Calculated properties

r²SCAN, against HSE06's band edges run on Sr4Sn4O11 (P1), Na_i finished: donor level below the CBM = 0.64 eV, acceptor energy level E_A measured from the top of the valence band = 1.29 eV, depth of the deepest CTL from the closest band edge = 0.64 eV
r²SCAN+rVV10, against HSE06's band edges run on Ag2HgGeSe2S2 (C2), Ge_S finished: donor level below the CBM = 0.85 eV, depth of the deepest CTL from the closest band edge = 0.23 eV, defect emission peak energy = 0.00 eV, classical capture barrier = 0.03 eV